Simulation summary

Compound	Symmetry	Case	Functional	Result
zinc gallium aluminum selenide (ZnGaAlSe4)	I-4	-	r²SCAN+rVV10	formation energy -0.87 eV per atom
wurtzite MgS	P63mc	-	r²SCAN, for one domain at 0 K	magnitude of the longitudinal piezoelectric coefficient d_33 along c 12.6 pC/N
rhenium aluminum silicide (ReAlSi)	Imm2	-	r²SCAN+rVV10	formation energy -0.50 eV per atom
Ni3Tl2S2	R-3m	-	r2SCAN meta-GGA	formation energy -0.34 eV per atom
Cs2Rb2MoO5	C2	-	r2SCAN meta-GGA	net magnetic moment μ 0.00 μB/atom
AgSiF5	I-4	-	r²SCAN+rVV10	calculated Kane energy at the minimum direct band gap 0.02 eV
lead fluoride	Fm-3m	-	r2SCAN meta-GGA	net magnetic moment μ 0.00 μB/atom
lanthanum gold oxide (LaAuO3)	Pnma	temperature: 300	Boltzmann equation in r²SCAN	direction-averaged lattice contribution to the thermal conductivity at 300 K from Boltzmann transport theory at the r2SCAN level 4.13 W/mK
GaB2P3O12	C2	-	r2SCAN meta-GGA	cell volume per atom 11.6 Å³/atom
Fr2GeF6	Fm-3m	-	HSE06 hybrid DFT	net magnetic moment μ 0.00 μB/atom
zinc squarate	C2/m	-	HSE06, on the structure from r²SCAN, of the electrons alone, at long wavelengths	HSE06 birefringence 0.484; HSE06 refractive index 1.866
Li4EuP2	R-3m	-	r2SCAN meta-GGA	ρ 3.34 g/cm^3; decomposition energy ΔE_d (compound minus competing phases) -6 meV atom⁻¹; cohesive energy of the solid 3.14 eV per atom; N(E_F) 0.21 per eV per atom